formula; space group; method; density of electronic states at εF [per eV per atom]
BaScIn2; P4/mmm; r2SCAN; 0.74
La2PdSi (lanthanum palladium silicide); Amm2; r2SCAN; 0.48
Cr2AlSi3; P4mm; r2SCAN; 0.28
intermetallic TiCoNiPt; Pmmm; r2SCAN; 0.29
intermetallic ZrAuAl; P6_3mc; r2SCAN; 0.26
Ca2GaTcO6 (calcium gallium technetium oxide); P2_1/c; r2SCAN; 0.20
SrZr5N7; Cmcm; r2SCAN; 0.13
intermetallic Ir4Al; I4/m; r2SCAN; 0.83
U3MnSb5; P63/mcm; r2SCAN; 0.53
intermetallic Ba2PdAu; Fm-3m; r2SCAN; 0.48
La2Ru3IrGe4 (lanthanum ruthenium iridium germanide); P-4m2; r2SCAN; 0.40
intermetallic Pu2Zn17; R-3m; r2SCAN; 0.39
intermetallic YNi3Zn9; C2/m; r2SCAN; 0.43
intermetallic Pd8GaBi2; C2/m; r2SCAN; 0.35
intermetallic Sc5Ag3; P4/mmm; r2SCAN; 0.68
ordered Na0.5Li0.5SnS2; Fmm2; r2SCAN; 0.14
intermetallic Ba2GaBi3; Pmm2; r2SCAN+rVV10; 0.48
intermetallic BaPdPtIn2; P4/nmm; r2SCAN; 0.57
intermetallic SrRh2; Fd-3m; r2SCAN; 0.78
BaIrZnIn2; P4/mmm; r2SCAN; 0.60
ZrFeRu2C; P4/mmm; r2SCAN; 0.24
MgNiIr2B (magnesium nickel iridium boride); P4/mmm; r2SCAN; 0.29
intermetallic Pd5Al2; Pnma; r2SCAN; 0.26
Pd5CdAs (palladium cadmium arsenide); P4/mmm; r2SCAN; 0.29
Ti2CoP; P21/m; r2SCAN; 0.70
intermetallic Ba2MgAg3; Fmmm; r2SCAN; 0.69
intermetallic MgIn2Sn2; P4/mbm; r2SCAN; 0.43
Zr2TaTe6 (zirconium tantalum telluride); C2/m; r2SCAN+rVV10; 0.40
La2MgIr3Ge4; P-4m2; r2SCAN; 0.55
intermetallic Mg8IrGa2; C2/m; r2SCAN; 0.30
CaIn5S8 (calcium indium sulfide); F-43m; r2SCAN+rVV10; 0.21
intermetallic Cr2CoIr5; Amm2; r2SCAN; 0.76